According to DFT (PBEsol), Ti$_{4}$PdS$_{8}$ (001) (space group I$\bar{4}$m2) (9.9-Å-thick slab) has a specific surface energy of 0.36 J m⁻².